Calculated properties

## BaAu2P2 (I4/mmm), lattice fixed to that of BaCu2P2
DFT (PBEsol) results
theoretical band gap: 0.00 eV

## Zn4P6N12S (I-43m), uniaxial strain ε = -3% along [111]
HSE06 hybrid DFT results
theoretical band gap: 5.87 eV

## Fe2LaO (Imma)
SOGGA11 results
theoretical band gap: 0.00 eV

## WMoO6 (R3m), -1% biaxial strain in the (0001) plane
MS2 results
theoretical band gap: 2.21 eV

## FrRb2NbTe4 (I-42m)
r2SCAN meta-GGA results
theoretical band gap: 1.40 eV

## WTiSn2Se8 (C2/m), (001) biaxial strain, ε = +0.5%
DFT (PBEsol) results
theoretical band gap: 0.00 eV

## HfSSe (P63mc), uniaxial strain ε = +1.5% along [1-100]
DD-RSH-CAM results
theoretical band gap: 1.49 eV

## GaB3N2P2, freestanding sheet
vdW-DF3-opt2 results
theoretical band gap: 1.64 eV

## BaMoS4 (I41/a)
HSE06 hybrid DFT results
theoretical band gap: 1.88 eV

## Cs2CdTe2 (Ibam)
HSE06 hybrid DFT results
theoretical band gap: 2.72 eV

## Al2S2Se (I41md)
HSE06 hybrid DFT results
theoretical band gap: 3.81 eV

## MgHg5Te6 (P3m1), +1.5% uniaxial strain along [11-20]
M06-SX results
theoretical band gap: 0.36 eV

## ordered Hf0.5Ti0.5O2 (I-4m2)
HSE06 hybrid DFT results
theoretical band gap: 3.84 eV
measured: Hf0.5Ti0.5O2 (orthorhombic, Pbcn): optical gap 3.42 eV (film, annealed, indirect allowed transition, XPS Hf:Ti 0.38:0.62, optical absorption)

## Sr2AgAuBi2 (P-4m2), +2% strain along the [100] axis, no transverse cell relaxation
v2-sregTM results
theoretical band gap: 0.00 eV

## CaZrO3 (Cmcm)
mBJ results
theoretical band gap: 4.64 eV

## BTe3O3F15 (P63/m), (0001) biaxial strain, ε = +3%
GW (G₀W₀@r²SCAN) results
theoretical band gap: 9.14 eV